Computed values

formula; symmetry; method; mean distance from the Si site to its 4 nearest neighbours [Å]
Cu2CdSiSTe3; Cm, No. 8; r²SCAN; 2.452